DFT results

compound; space group; system; theory; result
indium gallium aluminum phosphide (InGa4AlP6); P3m1, trigonal; substitutional titanium on the gallium site (Ti_Ga) (site 1 of 4), 1 out of 12; DFT (PBEsol); "net spin moment of the cell 1 μB; largest spin moment on one atom 0.655 μB"
Pb3C2Ge; P3m1, trigonal; substitutional boron on the carbon site (B_C) (site 2 of 2), doped with 25% boron; DFT (LDA); density of states within about 0.4 eV of the Fermi level 0.242 states/eV per atom